Simulation summary

## vacancy-ordered double perovskite rubidium chloroplatinate, at the lattice parameters of Cs2PtCl6
PBEsol results
bulk modulus: 7 GPa

## In2AlPSb2 (I-4m2)
PBEsol results
wavenumber of the lowest-lying optical phonon at the Brillouin zone centre (negative if imaginary): 47.33 cm⁻¹
Tr(κ_L)/3 at 300 K: 14.76 W/mK
κ_lat ⊥ c at 300 K: 16.84 W/mK
κ_l,avg (300 K, no isotope scattering): 14.87 W/mK

## rock salt lithium fluoride
HSE06 results
computed smallest valence-to-conduction band gap at the same k-point: 11.59 eV
experiment: band gap 13.6 eV (direct)

## AlB2-type yttrium diboride (P6/mmm), at 8 gigapascals
PBEsol results
computed band gap: 0.00 eV
experiment: YB2 (P6/mmm) at ambient pressure: band gap 0 eV (metallic, no gap)

## Li3Au (Fm-3m)
WC results
D(E) averaged from about 0.2 eV below to about 0.2 eV above E_F: 0.327 states/eV per atom
average Fermi velocity: 7.265 10⁵ m/s

## HfWN2 (P-6m2)
PBE results
D(E) averaged from about 0.2 eV below to about 0.2 eV above E_F: 0.155 states/eV per atom
average Fermi velocity: 2.616 10⁵ m/s

## PbMgSeTe (R3m)
PET-OMAD-S (machine-learned potential) results
formation energy from the elements: -0.71 eV atom⁻¹

## TiTaCu2 (Fm-3m), at the lattice parameters of TiTaMo2
r2SCAN+SOC results
D(E) averaged from about 0.2 eV below to about 0.2 eV above E_F: 1.247 states/eV per atom
average Fermi velocity: 1.900 10⁵ m/s

## CuAlTe2 (R-3m)
r²SCAN results
Voigt–Reuss–Hill shear modulus: 12.42 GPa
Hill-averaged Young's modulus: 34.34 GPa
single-crystal elastic constant C11: 70.59 GPa
single-crystal elastic constant C12: 22.76 GPa
single-crystal elastic constant C13: 25.95 GPa

## YInN2 (P3m1)
PBEsol results
single-crystal elastic constant C33: 103.4 GPa
single-crystal elastic constant C44: 45.13 GPa
VRH Poisson's ratio: 0.360
polycrystalline longitudinal elastic wave velocity v_l: 5.224 km s⁻¹
v_t (polycrystal): 2.444 km s⁻¹
θ_D from elastic constants: 322.0 K

## bcc molybdenum
r²SCAN results
ρ(300 K): 5.4 uOhm cm
experiment: resistivity 5.2 μΩ cm (293 K)

## rock salt muriate of potash (Fm-3m)
PBE results
bulk modulus: 17 GPa
experiment: bulk modulus 18.4 GPa

## blue gold (AuIn2)
PBEsol results
formation energy from the elements: -0.25 eV atom⁻¹
experiment: formation enthalpy -18 kcal/mol (298.15 K)

## AuSn3 (Pm-3m), at the lattice parameters of AuCu3
r²SCAN results
D(E) averaged from about 0.2 eV below to about 0.2 eV above E_F: 0.280 states/eV per atom
average Fermi velocity: 13.14 10⁵ m/s

## quartz (silicon(IV) oxide) (P3_121), (0001) in-plane biaxial strain of +1%
PBEsol results
computed band gap: 5.65 eV
experiment: unstrained SiO2 (quartz, P3121): band gap 9.0 eV (approximate)

## ordered In0.5Sc0.5N (R3m)
PET-OMAD-S (machine-learned potential) results
volume per atom: 14.8 A^3/atom